Calculations on the Pd-Co compound Pd6Co (#12) with DFT-PBEsol yield a cell volume per atom of 14.1 Å3/atom.